DFT results

* YVRu2 in P4/mmm: SevenNet-0 (machine-learned potential) (remark: without LO-TO splitting) top zone-centre optical mode 268 cm-1
* monoclinic Ni3PdGe2Si2 in Pm: DFT-PBEsol density of states within about 0.4 eV of the Fermi energy 0.304 states/eV per atom, mixing energy relative to Ni2GeSi and Pd2GeSi in the Pmc21 structure 16.40 meV/atom
* hexagonal HfZr2W3N6 in P-6: PET-OMat-S (machine-learned potential) G_VRH 144.9 GPa, aggregate Young's modulus Y (VRH) 370.1 GPa, elastic tensor component C11 446.6 GPa, elastic tensor component C12 215.9 GPa, elastic tensor component C13 150.2 GPa, elastic tensor component C33 565.4 GPa
* NbMoSe4, substitutional gallium on the niobium site in a sheet, 16.7% Ga-doped: DFT-PBEsol work function 5.5 eV